Task: estimate the HSE06 result for a Hf-for-Al substitution paired with a Mg-for-Al substitution (Hf_Al–Mg_Al) in AlN (charge +1, spin 1/2, about Cs symmetry, nucleus: N with 3 Al at 1.91 Å and 1 Mg at 2.18 Å, with the most spin).
Answer: isotropic hyperfine parameter A_iso of ¹⁴N 17.1 MHz, ¹⁴N anisotropic hyperfine constant b (A∥ = a + 2b) 31.0 MHz, e²Qq/h (¹⁴N) 5.16 MHz, nuclear quadrupole coupling asymmetry η 0.01, atomic spin population (Voronoi partitioning) 0.652 electrons and Ns↑ − Ns↓ in the atom's PAW sphere 0.015 electrons

Task: estimate the PBEsol on HSE06 geometries result for Ag on Zn's site next to N on O's site in wurtzite ZnO (P63mc) (charge +2, spin 1, about Cs symmetry, nucleus: N with 1 O at 1.26 Å, 1 Zn at 2.05 Å and 1 Ag at 2.13 Å, part of the defect and with the most spin).
Answer: isotropic hyperfine parameter A_iso of ¹⁴N 12.5 MHz, ¹⁴N anisotropic hyperfine constant b (A∥ = a + 2b) -13.2 MHz, e²Qq/h (¹⁴N) 2.12 MHz and atomic spin population (Voronoi partitioning) 0.933 electrons

Q: What does r2SCAN on HSE06 geometries give for a Cd-for-Ga substitution paired with a Ge-for-Ga substitution (Cd_Ga–Ge_Ga) in GaN (charge +1, spin 1/2, about C1 symmetry, nucleus: N with 3 Ga at 1.90 to 1.93 Å and 1 Cd at 2.13 Å, 3.54 Å from the atom with the most spin) (remark: in a test radical the isotropic part was over 25% off the all-electron value)?
A: The isotropic hyperfine parameter A_iso of ¹⁴N is 3.88 MHz and the ¹⁴N anisotropic hyperfine constant b (A∥ = a + 2b) is 3.70 MHz.

Q: What does PBEsol on HSE06 geometries give for a Si-for-B substitution (Si_B) in BN (F-43m, no. 216) (charge 0, spin 1/2, about C3v symmetry, nucleus: N with 4 B at 1.57 Å, 4.67 Å from the atom with the most spin) (remark: this charge is never the stable one; the cell is far too small for this state)?
A: The isotropic hyperfine parameter A_iso of ¹⁴N is 13.8 MHz, the ¹⁴N anisotropic hyperfine constant b (A∥ = a + 2b) is 0.02 MHz, the e²Qq/h (¹⁴N) is -0.04 MHz and the atomic spin population (Voronoi partitioning) is 0.004 electrons.

Task: estimate the HSE06 result for a N-for-O substitution paired with a N-for-O substitution (N_O–N_O) in ZnGaInO4 (P2/m, no. 10) (Ga and Zn ordered in rows, charge +2, spin 1, on the O site with 2 Ga and 2 Zn at a mean 1.99 Å and the O site with 3 In and 1 Zn at a mean 2.12 Å, about C1 symmetry, nucleus: N with 1 N at 1.29 Å, 1 Zn at 2.01 Å and 1 In at 2.22 Å, part of the defect and with the most spin) (remark: the ground state is unsure).
Answer: isotropic hyperfine parameter A_iso of ¹⁴N 17.4 MHz, ¹⁴N anisotropic hyperfine constant b (A∥ = a + 2b) -13.3 MHz, e²Qq/h (¹⁴N) 0.81 MHz, nuclear quadrupole coupling asymmetry η 0.46, atomic spin population (Voronoi partitioning) 0.966 electrons and Ns↑ − Ns↓ in the atom's PAW sphere 0.024 electrons

Q: What does r2SCAN on HSE06 geometries give for an Ag-for-Si substitution (Ag_Si) in beta-Si3N4 (charge +1, spin 2, about Cs symmetry, nucleus: N with 2 Si at 1.69 to 1.71 Å and 1 Ag at 2.02 Å, 3.35 Å from the atom with the most spin, mean of 2 alike) (remark: the ground state is unsure; in a test radical the isotropic part was over 25% off the all-electron value)?
A: The isotropic hyperfine parameter A_iso of ¹⁴N is 8.49 MHz and the ¹⁴N anisotropic hyperfine constant b (A∥ = a + 2b) is 4.05 MHz.

Q: What does HSE06 give for a N-for-O substitution paired with an Y-for-Hf substitution (N_O–Y_Hf) in ZrHfO4 (Pc, no. 7) (polar orthorhombic phase, Hf and Zr in alternate (001) planes, charge +3, spin 1/2, on the O site with 2 Hf and 1 Zr at a mean 2.11 Å, about C1 symmetry, nucleus: N with 2 O at 1.33 to 1.35 Å, 2 Zr at 2.26 to 2.74 Å and 1 Y at 2.34 Å, part of the defect and with the most spin)?
A: The isotropic hyperfine parameter A_iso of ¹⁴N is 30.5 MHz, the ¹⁴N anisotropic hyperfine constant b (A∥ = a + 2b) is 34.1 MHz, the e²Qq/h (¹⁴N) is 4.79 MHz, the nuclear quadrupole coupling asymmetry η is 0.31, the atomic spin population (Voronoi partitioning) is 0.545 electrons and the Ns↑ − Ns↓ in the atom's PAW sphere is 0.017 electrons.

Task: estimate the r2SCAN on HSE06 geometries result for Be on C's site next to N on C's site in C (Fd-3m) (charge 0, spin 1/2, about Cs symmetry, nucleus: N with 3 C at 1.50 to 1.51 Å and 1 Be at 1.62 Å, part of the defect, 2.75 Å from the atom with the most spin) (remark: in a test radical the isotropic part was over 25% off the all-electron value).
Answer: isotropic hyperfine parameter A_iso of ¹⁴N -0.65 MHz and ¹⁴N anisotropic hyperfine constant b (A∥ = a + 2b) 0.34 MHz

Task: estimate the DD-PBE0 on HSE06 geometries result for Ti on Hf's site next to interstitial N in monoclinic HfO2 (P21/c) (charge 0, spin 1/2, about C1 symmetry, nucleus: N with 1 O at 1.32 Å, 1 Ti at 2.04 Å and 2 Hf at 2.24 to 2.45 Å, part of the defect and with the most spin) (remark: this charge is never the stable one).
Answer: isotropic hyperfine parameter A_iso of ¹⁴N 16.3 MHz, ¹⁴N anisotropic hyperfine constant b (A∥ = a + 2b) 28.7 MHz, e²Qq/h (¹⁴N) -4.22 MHz and atomic spin population (Voronoi partitioning) 0.553 electrons

Task: estimate the PBEsol on HSE06 geometries result for a N-for-O substitution paired with a N-for-O substitution (N_O–N_O) in rutile SnO2 (P42/mnm, no. 136) (charge -1, spin 1/2, about Cs symmetry, nucleus: N with 3 Sn at 2.01 to 2.02 Å, part of the defect, 3.32 Å from the atom with the most spin).
Answer: isotropic hyperfine parameter A_iso of ¹⁴N 6.24 MHz, ¹⁴N anisotropic hyperfine constant b (A∥ = a + 2b) 9.00 MHz, e²Qq/h (¹⁴N) -2.01 MHz and atomic spin population (Voronoi partitioning) 0.196 electrons